Calculated properties

crystal, theory, iridium-carbon distance in the activated complex (bond being broken) [Å], "imaginary frequency of the transition state (magnitude, rigid slab) [cm-1]", net Bader charge of the adsorbate at the transition state [e], zero-point energy correction to the forward activation energy [eV]
reaction Ir(cyclo[CH2CHCHCHCHCH])(EtCp)* → Ir(EtCp)* + cyclo[CH2CHCHCHCHCH]* on Ir(111), rev-vdW-DF2, 2.45, 98, 0.15, -0.03